First-principles data

Crystal & Symmetry & Method & Remark & Electron effective mass [m_e] \\
\hline
In$_2$Sb$_2$TeSe$_5$ & Pm & PBEsol+D3 & - & 0.25 \\
AlLaSeS & Pm & GGA-PBEsol & - & 0.36 \\
Zn$_5$HgCdS$_7$ & R3m & GGA-PBEsol & - & 0.13 \\
Zr$_4$Se$_3$S$_5$ & Cm & GFN1-xTB (tight binding) & doubtful: it relaxed to a cell whose proportions differ from the given one's by over 8% & 1.54 \\
AgScSSe & R3m & vdW-DF-cx & - & 0.72 \\
SnZnCuLiS$_2$Se$_2$ & P1 & mBJ & - & 0.27 \\
LaKSSe & R3m & EV93 & - & 0.92 \\
WSc$_2$Ba$_3$O$_9$ & P-3m1 & GGA-PBEsol & - & 0.72 \\
AlB4N5 & R3m & r2SCAN+rVV10 & - & 0.48 \\
CaRb$_2$F$_4$ & I4/mmm & AK13 & doubtful & 2.42 \\
NaKHgTe & F-43m & MS-B86bl & - & 0.31 \\
Cd$_3$BeTe$_3$S & Cm & MS1 & - & 0.13 \\
Sc$_2$S$_2$Te & Immm & GGA-PBEsol & - & 0.49 \\
Au$_4$Se$_4$Br$_3$Cl & P1 & HSE06+D3(BJ) & - & 0.30 \\
TiBaAs$_2$O$_8$ & P-3m1 & r2SCAN+rVV10 & doubtful & 1.06 \\
Ag$_3$RbSe$_2$ & P-3m1 & LDA (VWN) & - & 0.34 \\